transition-state theory on r²SCAN+rVV10 run on clean Cu(111) surface, reaction [C6H6N]* + HfCp2Cl2 → Cl* + [C6H6N]Hf(C5H5)2Cl (HfCp2Cl2 = dichlorobis(cyclopentadienyl)hafnium) at a full inhibitor layer of aniline (bound by aniline → C6H6N* + ½ H2; 5.4 per nm²), 1.48 nm² periodic slab, gas held at 10 Pa (remark: not checked against measurements; a higher saddle may lie on the way; a surface atom is drawn up, over an unknown barrier; an inhibitor lifts off the surface, over an unknown barrier; an unconfirmed saddle; with estimated vibrations) finished: Arrhenius activation energy of the reaction from the adsorbed state (250 °C) = 2.30 eV, log10 of the prefactor of the reaction from the adsorbed state in s⁻¹ (250 °C) = 12.6, log10 of the rate constant of the reaction from the adsorbed state in s⁻¹ (250 °C) = -9.6, log10 of the reverse rate constant in s⁻¹ (250 °C) = 2.9, log10 of the reaction probability per collision (250 °C) = -23.7
r²SCAN+rVV10 run on amorphous Ga2O3 network, one He atom, in the ring of 4 Ga and 4 O forming one cell's limiting constriction, whose centre lies 1.83 Å from the nearest atom of the undistorted network, shortest contact 2.00 Å for He···O (remark: not checked against measurements; a learned potential made the glass) finished: barrier to permeation (highest point of the easiest path through the glass, relative to the free gas) = 1.36 eV, barrier to diffusion (highest point of the easiest path through the glass, relative to the lowest site) = 1.14 eV, zero-point correction to the barrier to permeation = 0.09 eV
B2GP-PLYP-D3(BJ)//ωB97X-D3(BJ) run on gas-phase dissociation HfMe(NMe2) → Hf(NMe2) + CH3 (remark: not checked against measurements; the spin-orbit correction may lower a closed shell slightly too much) finished: bond dissociation energy at 0 K = 3.02 eV
CCSD(T)//ωB97X-D3(BJ) run on gas-phase oxidative addition CoCp(CO) + H2 → CoH2Cp(CO) (remark: the same calculation in ωB97M-V missed its lab check on activation energies; a large T1 diagnostic; its basis overbinds saddles with such heavy atoms, so the barrier is probably too low) finished: transition-state enthalpy at 298 K (relative to the separated reactants, singlet path, step 2 of 2) = -78.7 kJ/mol
r²SCAN+rVV10 run on Zn-Ta co-doped wurtzite AlN with 33.3% Zn and 16.7% Ta on the cation sites, single-domain, fully relaxed Al24Zn16Ta8N48 supercell, one special quasi-random structure (remark: not checked against measurements; linear only in small strains) finished: piezoelectric constant e33 = 3.00 C/m², piezoelectric constant e31 = 0.41 C/m², piezoelectric constant e15 = -0.20 C/m², piezoelectric constant e31,f of a clamped film = -1.05 C/m²
transition-state theory on rev-vdW-DF2//r²SCAN+rVV10 run on a-SiO2 slab with 4.1 surface OH per nm², reaction O-H* + MoO2Cl2 → O-MoO2Cl* + HCl at a full inhibitor layer of ethanol (bound by EtOH + OH* → C2H5O* + H2O; 3.4 per nm²), less one molecule per cell,, 1.45 nm² periodic slab, gas held at 10 Pa (remark: not checked against measurements; one patch of a glass that a learned potential made; the slab has a lower form; with estimated vibrations) finished: Arrhenius activation energy of the reaction from the adsorbed state (400 °C) = 0.68 eV, log10 of the rate constant of the reaction from the adsorbed state in s⁻¹ (400 °C) = 8.2, log10 of the reverse rate constant in s⁻¹ (400 °C) = 9.0, Arrhenius activation energy of desorption of the gaseous product (400 °C) = 0.37 eV, log10 of the rate constant of desorption of the gaseous product in s⁻¹ (400 °C) = 12.4, log10 of the reaction probability per collision (400 °C) = -5.2
r²SCAN+rVV10 run on SnF4 (001) surface, top Sn atom (originally bonded to 6 F) carrying 4 Cl (the surface has 4 F fewer), surface unit cell of 1.65 nm² (remark: a state may be metastable) finished: Bader charge of the Sn atom = 2.34 e, total Bader charge of the ligands = -2.02 e, outward displacement of the Sn atom = 0.85 Å, length of the Sn atom's shortest bond to the surface = 2.06 Å, number of the Sn atom's remaining bonds to the surface = 2
optB88-vdW//rev-vdW-DF2 run on C6* (chain) → CCCC* + C2* on Ir(111), chain-C6: a chain of bare carbon atoms (remark: not checked against measurements) finished: reaction energy (each species adsorbed separately) = 0.98 eV
PBEsol on HSE06 geometries run on ZrSiO4 (space group I4_1/amd, no. 141), missing Zr atom, charge +1, spin 1/2, about C1 symmetry, nucleus: O with 2 O at 1.42 to 1.43 Å, part of the defect, 2.97 Å from the atom with the most spin (remark: the state is in doubt) finished: isotropic ¹⁷O hyperfine coupling a = 0.03 MHz, axial ¹⁷O hyperfine coupling b (A∥ = a + 2b) = -2.59 MHz, quadrupole coupling eQVzz/h of ¹⁷O = 23.8 MHz, net spin on the atom (in its Voronoi cell) = 0.013 electrons
r²SCAN+rVV10 run on clean Ru(0001) surface, reaction Hf(NMe2)4 → C8H23HfN4* + H* (by C-H scission; Hf(NMe2)4 = tetrakis(dimethylamido)hafnium) at a full inhibitor layer of benzaldehyde (bound by benzaldehyde → C7H5O* + ½ H2; 2.5 per nm²), less one molecule per cell,, 1.57 nm² surface unit cell finished: Bader charge of the reacting Ru atom at the transition state = 0.09 e, Bader charge of the reacting C atom at the transition state = 0.15 e, Bader charge of the reacting H atom at the transition state = -0.06 e
r²SCAN on HSE06 geometries run on 4H-SiC (space group P6_3mc, no. 186), missing C atom next to a missing Si atom, 4H polytype, charge -1, spin 1/2, on the quasi-cubic site of C and the quasi-cubic site of Si, about Cs symmetry, nucleus: C with 3 Si at 1.82 to 1.84 Å, with the most spin finished: net spin on the atom (in its Voronoi cell) = 0.607 electrons
rev-vdW-DF2 run on the reaction SiCl* → Cl* + Si* on Ni(111) (remark: this method missed its lab check) finished: activation barrier from the adsorbed reactant = 0.65 eV